Calculated properties

| formula | system | theory | remark | ionic polarisation (point-charge model, formal valences) [μC/cm2] |
|---|---|---|---|---|
| rutile TiO2 with 1 Sb for Ti and 1 N for O in 16 formula units | lowest arrangement found, stress-free, space group Fmm2, the ideal rutile cell's axes a ≤ b | r2SCAN+rVV10 | not checked against measurements; functionals disagree on whether it's polar; the cell is polar, so this may be a frozen ferroelectric's response; undoped rutile TiO2 comes out much too soft; includes local shifts around the defects | 3.9 |
| rutile TiO2 with 1 Mg for Ti and 1 O vacancy in 8 formula units | lowest arrangement found, (101) film clamped to the lattice of RuO2, space group P1, the ideal rutile cell's axes | r2SCAN+rVV10 | not checked against measurements; for one orientation of the dopants; the film keeps a shear from its dopants' order; undoped rutile TiO2 comes out much too soft; includes local shifts around the defects | 14.4 |
| beryllium- and tungsten-doped TiO$_{2}$ anatase (1 Be and 1 W in place of titanium in 16 formula units) | lowest in energy of the arrangements tried, cell shape and volume relaxed, space group P1, parent anatase cell axes with a ≤ b | r2SCAN+rVV10 | not checked against measurements; the cell is polar, so this may be a frozen ferroelectric's response; includes local shifts around the defects | 6.4 |
| TiO$_{2}$:Sr,Ta (rutile, 1 Sr_Ti + 2 Ta_Ti in 16 f.u.) | lowest-energy configuration in the search, zero-stress geometry, symmetry P1, a ≤ b along the parent rutile axes | LDA | not checked against measurements; the rutile cell can't hold a distortion that may lower it; the cell is polar, so this may be a frozen ferroelectric's response; undoped rutile TiO2 comes out much too soft; includes local shifts around the defects | 8.3 |
| perovskite (SrZrO$_{3}$)_8 containing 1 Sr-site Na and 1 O-site F | lowest-energy configuration found, zero stress, space group Pm, pseudocubic axes with a ≤ b ≤ c | LDA | not checked against measurements; the cell is polar, so this may be a frozen ferroelectric's response; includes local shifts around the defects | 3.4 |
| PbTiO$_{3}$ perovskite | (110) film, +2% epitaxial strain, P1 structure, pseudocubic cell with a ≤ b | r2SCAN+rVV10 | not checked against measurements; the cell is polar, so this may be a frozen ferroelectric's response | 58.8 |
| anatase TiO$_{2}$ co-doped with 1 Lu on Ti and 1 F on O sites per 16 formula units | lowest-energy config. found, stress = 0, SG Pm, ideal anatase axes a ≤ b | r2SCAN+rVV10 | not checked against measurements; functionals disagree on whether it's polar; the cell is polar, so this may be a frozen ferroelectric's response; includes local shifts around the defects | 1.8 |
| perovskite (SrTiO$_{3}$)_8 containing 1 Sr-site Na and 1 Ti-site Ta | SG Cm, 1 SQS, stress = 0, pseudocubic a ≤ b ≤ c | PBEsol | not checked against measurements; the cell is polar, so this may be a frozen ferroelectric's response; omits the quantum motion that keeps real SrTiO3 non-polar; includes local shifts around the defects | 14.6 |
| SrZrO$_{3}$ perovskite with 2 Nb on Zr sites and 1 strontium vacancy per 8 f.u. | stress-free P1 cell, most stable ordering found, pseudocubic frame with a ≤ b ≤ c | PBEsol | not checked against measurements; the cell is polar, so this may be a frozen ferroelectric's response; includes local shifts around the defects | 5.3 |
| perovskite (SrZrO$_{3}$)_8 containing 1 Zr-site Zn and 2 Sr-site La | stress-free P1 cell, most stable ordering found, pseudocubic frame with a ≤ b ≤ c | LDA | not checked against measurements; the cell is polar, so this may be a frozen ferroelectric's response; includes local shifts around the defects | 4.6 |
| perovskite BaTiO3 with 2 Bi for Ba and 2 Sc for Ti in 8 formula units | one quasi-random cell, stress-free, space group Cm, pseudocubic axes a ≤ b ≤ c | LDA | not checked against measurements; the cell is polar, so this may be a frozen ferroelectric's response; includes local shifts around the defects | 37.4 |
| Ga/Cl co-substituted rutile TiO$_{2}$ (1 Ti-site Ga and 1 O-site Cl per 16 f.u.) | energetically most favorable arrangement found, stress-free monoclinic cell (Cm), referred to ideal rutile axes with a ≤ b | r2SCAN+rVV10 | not checked against measurements; the rutile cell can't hold a distortion that may lower it; the cell is polar, so this may be a frozen ferroelectric's response; undoped rutile TiO2 comes out much too soft; includes local shifts around the defects | 18.3 |